Computed values

We ran r2SCAN on an O atom (bonded to 2 In, 1 Ga and 1 Zn; 2.63 Å from the defect) at an O vacancy (charge +2; the missing O was bonded to 1 In, 1 Ga and 2 Zn; nearest metals Ga at 1.9 Å, In at 2.1 Å, Zn at 2.5 Å, Zn at 2.5 Å and In at 3.7 Å) in amorphous InGaZnO₄ cooled from the melt at 3 K/ps (remark: such values missed their lab check; a learned potential made the glass; the sign means little, as η is near 1) and found that its C_Q (e²qQ/h) of ¹⁷O is 3.40 MHz and its η (EFG) is 0.98.